DFT results

At the GGA-PBEsol level, the (010) surface of CsRbPb2Bi2 (Imm2) (7.0 Å film) shows a surface energy of 0.2 J/m².

At the G0W0+BSE level, MgAl2Se4 (I-42m) shows a refractive index at 589 nm with excitons of 2.370.

According to HSE, InSb2Se (P-1) has a volume of 35 Å³ per atom.

At the HSE03 level, the (010) facet of CuAlSTe (Cc) (d_slab = 4.0 Å) shows an ionization energy of 6.0 eV.

At the PBEsol+U level, Zn_Cu (q = 0) in H6Cu3ZnO6Cl2 (P-3m1) (periodic cell with 36 atoms) (remark: doubtful) shows a calculated widest gap near the Fermi level of 1.730 eV.

At the GGA-PBEsol level, V_Cu (q = 0) in TiCuAl4 (I4/mmm) (periodic cell with 24 atoms) shows a density of states within about 0.4 eV of the Fermi level of 0.866 states/eV per atom.

At the MACE-MPA-0 (machine-learned potential) level, Zr4CuGa (P4/mcc) shows an elastic constant C44 of 38.03 GPa, a Poisson's ratio (Hill average) of 0.371, a longitudinal speed of sound in a polycrystal of 4.313 km/s, a transverse speed of sound in a polycrystal of 1.951 km/s and an elastic Debye temperature of 241.5 K.

According to rVV10, Ag_Pd in PdSe2 (P21/c) (1-in-12 replacement) has a substitution energy of 0.7 eV.

According to HSE, Au4Ag7Sb (C2/m) has a density of states within about 0.4 eV of the Fermi level of 0.217 states/eV per atom.

At the GGA-PBEsol level, the (110) facet of In3As2Sb (Cmc21) (d_slab = 4.3 Å) shows a calculated smallest direct gap of 1.819 eV.

According to HSE, Ba2CaS3 (Immm) has a formation energy of -2.2 eV per atom.

At the HSE level, the (11-20) surface of HgZn4S2Te3 (R3m) (8.3 Å film) (remark: doubtful: it includes the strain energy of another functional's geometry) shows a surface energy of 0.1 J/m².

According to AM05, SrScAgTe3 (P21/m) has an electron effective mass of 0.49 electron masses.

At the AM05 level, the (100) surface of Mg3MoN4 (C2/m) (9.0 Å film) (remark: doubtful: it includes the strain energy of another functional's geometry) shows a surface energy of 0.7 J/m².

According to HISS+SOC, a sheet of Mo2STe3 (C2/m) (4 layers) has an electron affinity of 3.7 eV.

At the HSE03 level, a slab cut parallel to the (10-10) plane of CoPt (ca. 9 Å thick, outermost platinum exchanged for nickel) shows a work function of 4.8 eV.